Q: What does MACE-MPA-0 (machine-learned potential) give for Ti2GaO [R3m]?
A: The incompressibility is 149 GPa.

Task: estimate the PET-OMat-S (machine-learned potential) result for MgHfZrPd [P4mm].
Answer: incompressibility 77 GPa

Task: estimate the HSE06 hybrid DFT result for BaCaAu2P2 [P-3m1].
Answer: incompressibility 69 GPa

Q: What does MACE-MPA-0+D3(BJ) (machine-learned potential) give for YHS2 [Pmn21]?
A: The incompressibility is 27 GPa.

Task: estimate the MACE-MPA-0 (machine-learned potential) result for Ba2SrCu6Ga3 [C2/m].
Answer: incompressibility 45 GPa

Q: What does PET-OMat-S (machine-learned potential) give for ZrTiMo2N2 [Pm]?
A: The incompressibility is 217 GPa.

Task: estimate the PET-OMat-S (machine-learned potential) result for YZnIn2 [P4/mmm].
Answer: incompressibility 54 GPa

Q: What does MACE-MPA-0 (machine-learned potential) give for ScCuOS [R-3m]?
A: The incompressibility is 113 GPa.

Q: What does PET-MAD-S 1.6 (machine-learned potential) give for V4AuSiC2 [P-6m2]?
A: The incompressibility is 192 GPa.

Task: estimate the PET-OMAD-S (machine-learned potential) result for Sn2GeSi [P-4m2].
Answer: incompressibility 54 GPa

Q: What does DFT (PBEsol) give for NaSr2InBr6 [R3]?
A: The incompressibility is 20 GPa.

Task: estimate the DFT (PBEsol) result for Li2AgPSeS3 [Cm].
Answer: incompressibility 41 GPa

Q: What does DFT (PBEsol) give for CsRbO [F-43m]?
A: The incompressibility is 26 GPa.

Task: estimate the DFT (PBEsol) result for NbPtCu [P-6m2].
Answer: incompressibility 232 GPa

Task: estimate the DFT (PBEsol) result for KGaGe [P63/mmc].
Answer: incompressibility 32 GPa

Task: estimate the DFT (PBEsol) result for KLiTa2O6 [Fm-3m].
Answer: incompressibility 207 GPa

Task: estimate the DFT (PBEsol) result for antiperovskite Sr3NSb.
Answer: incompressibility 50 GPa

Task: estimate the SevenNet-0 (machine-learned potential) result for TaNbW10 [P-1].
Answer: incompressibility 282 GPa

Task: estimate the DFT (PBEsol) result for BaCaF2 [R-3m].
Answer: incompressibility 41 GPa

Task: estimate the DFT (PBEsol) result for Pd10MgZn [C2/m].
Answer: incompressibility 180 GPa

Q: What does r2SCAN meta-GGA give for Mg4Cu3AgSb4 [P-43m]?
A: The incompressibility is 73 GPa.

Task: estimate the MACE-MPA-0 (machine-learned potential) result for Gd3As2Bi [P-3m1].
Answer: incompressibility 65 GPa

Q: What does MACE-MPA-0 (machine-learned potential) give for ScY3Ag2 [P4/mmm]?
A: The incompressibility is 54 GPa.

Task: estimate the PET-OMat-S (machine-learned potential) result for CaPdZn [Imma].
Answer: incompressibility 69 GPa

Q: What does PET-OMat-S (machine-learned potential) give for W6PtGa [Pm-3]?
A: The incompressibility is 257 GPa.

Task: estimate the MACE-MPA-0 (machine-learned potential) result for GaAuO3 [Cmmm].
Answer: incompressibility 119 GPa

Q: What does DFT (PBEsol) give for Sr2NF [R-3m]?
A: The incompressibility is 60 GPa.

Q: What does WC give for Cu3Ti [Fm-3m]?
A: The incompressibility is 169 GPa.

Q: What does SOGGA give for Na5H4Cl [Immm]?
A: The incompressibility is 24 GPa.

Q: What does DFT (PBEsol) give for SrPd2Au [R-3m]?
A: The incompressibility is 60 GPa.

Q: What does PET-OMAD-S (machine-learned potential) give for AgIn2SbTe2 [I-4m2]?
A: The incompressibility is 39 GPa.

Task: estimate the MACE-MPA-0 (machine-learned potential) result for MgNi2Al [P4/mmm].
Answer: incompressibility 112 GPa